crystal, case, method, remark, N↑ − N↓ in the atom's Voronoi cell [electrons]
baddeleyite-type HfO2, "Ti_{Hf}–N_{O} pair, charge 0, spin 1/2, on the O site with 3 Hf at a mean 2.08 Å, about C1 symmetry, nucleus: Hf with 6 O at 2.02 to 2.27 Å and 1 N at 2.22 Å, 2.22 Å from the atom with the most spin", DD-PBE0 on HSE06 geometries, this charge is never the stable one, -0.005
4H-SiC, "Tc_{Si} center, 4H polytype, charge 0, spin 1/2, on the quasi-cubic site of Si, about C1 symmetry, nucleus: Si with 4 C at 1.88 to 1.90 Å, 3.04 Å from the atom with the most spin", DD-PBE0 on HSE06 geometries, -, 0.008